First-principles data

the gas-phase oxidative addition Rh(acac)(cod) + HI → RhH(acac)(cod)I, acac: acetylacetonate, cod: 1,5-cyclooctadiene
functional: r2SCAN-D4//ωB97X-D3(BJ)
remark: the same calculation in ωB97M-V missed its lab check on activation energies
activation enthalpy at 298 K (from separated reactants, singlet path): -15.4 kJ/mol

InGaZnO4 (space group #10), Sn-vacancy pair (Sn_In–V_Zn), cation-ordered cell, minimum-energy defect configuration for every charge state
functional: r2SCAN
remark: not checked against measurements
lowest principal value of the elastic dipole (positive if it expands the crystal) (charge -1, Fermi level at the valence band top): -6.4 eV
middle principal value of the elastic dipole (positive if it expands the crystal) (charge -1, Fermi level at the valence band top): -2.5 eV
highest principal value of the elastic dipole (positive if it expands the crystal) (charge -1, Fermi level at the valence band top): -2.0 eV

S vacancy near the a-HfO2/monolayer-WS2 interface, 1.5 Å into the 2D WS2 monolayer from interface 2, 3 W nearest neighbours
functional: HSE06+D3(BJ)
remark: one site in one model; this method missed its lab check
isotropic W-183 hyperfine coupling of the atom with the most spin (charge state -1): -7.4 MHz

amorphous In-Ga-Zn oxide (In:Ga:Zn = 4:1:1), O atom (neighbours In at 2.10 Å (which has 5 O), In at 2.17 Å (6 O), In at 2.18 Å (4 O), In at 2.42 Å (6 O); 2.59 Å from the defect) at interstitial H (charge -1; as H on metal; nearest metals In at 1.9 Å, In at 2.0 Å, Ga at 2.8 Å, In at 3.0 Å and In at 3.1 Å)
functional: HSE06 ΔSCF on r2SCAN geometries
remark: not checked against measurements; a learned potential made the glass; usually not the lowest form at this charge; without the cell's charged background, about 0.2 eV higher per unit of positive charge
core-level O 1s binding-energy shift (relative to its element's mean in the defect-free film): -0.59 eV

gaseous Ru(allyl)(cod)⁺, singlet, cation of: (allyl)(1,5-cyclooctadiene)ruthenium
functional: ωB97X-D3(BJ)
shortest Ru-C distance (center to ligand): 2.067 Å
longest Ru-C distance (center to ligand): 2.228 Å
allyl-Ru-cod angle: 137 degrees

gas-phase dissociative electron attachment e⁻ + SiH2Et2 → SiH2Et⁻ + C2H5
functional: CCSD(T)//ωB97X-D3(BJ)
remark: not checked against measurements
thermochemical threshold energy at 0 K: 2.42 eV

Σ21 (111) twist grain boundary in fcc Ir
functional: r2SCAN + Landauer transport
remark: this method missed its lab check
specific resistance: 0.443 fΩ m²
mean electron reflection probability: 45.6 %
Landauer conductance per area: 1.030 ×10¹⁵ S/m²

reaction Pt(MeCp)(CH3)3* → Pt(CH3)3* + (MeCp)* on Si-terminated PtSi(011) (axes b < a < c)
functional: harmonic transition-state theory on optB88-vdW//rev-vdW-DF2
remark: the same calculation in rev-vdW-DF2 missed its lab check on barriers; further bonds break past the saddle
log10 of the forward rate constant in s⁻¹ (200 °C): 4.7
log10 of the forward rate constant in s⁻¹ (300 °C): 6.0
log10 of the forward rate constant in s⁻¹ (400 °C): 6.9
log10 of the backward rate constant in s⁻¹ (300 °C, per site at unit coverages): -10.0
log10 of the reaction probability per collision from the gas (300 °C): -2.9